Calculated properties

When a sheet of Mo3NbV2S12 is calculated with r2SCAN, the formation enthalpy is -1.01 eV per atom.
When iron monoboride in Pnma, orthorhombic is calculated with r2SCAN, the net spin moment is 0.89 μB/atom. Experiment gives it a saturation moment per atom of 0.56 μB (FeB type, bulk magnetic measurements).
We ran r2SCAN on In5As3Sb2 in I-4m2 and found that its volume is 31.1 Å³/atom.
We ran PBE+D3 on the point defect V_Cs⁰ (site 1 of 2) in ordered CsMgBr1.5I1.5 in P-6m2, hexagonal (30-atom cell) (remark: doubtful) and found that its net μ_spin per cell is 0.000 μ_B and its maximum spin magnetic moment on a single atom is 0.000 μ_B.
We ran PBE on a Ti3S4(0001) slab in P63/m, hexagonal (5.0 Å film) (remark: doubtful: it includes the strain energy of another functional's geometry) and found that its surface energy per unit area is 0.97 J/m².
When the (11-20) surface of wurtzite MgTe in P63mc (11.4 Å film) is calculated with PW91, the surface energy per unit area is 0.32 J/m².
We ran r2SCAN on ordered Sn0.25Si0.5Ge0.25 in P3m1, trigonal and found that its volume is 24.2 Å³/atom.
When YAlIn2 in P4/mmm, tetragonal is calculated with PBE, the volume is 23.3 Å³/atom.